First-principles data

According to GGA-PBEsol, Sb at a substitutional site in α-Fe has a site-projected magnetic moment at the solute, μ_solute of 0.0 μ_B and a ΔM_tot (defective minus pristine cell) of -2.8 μ_B.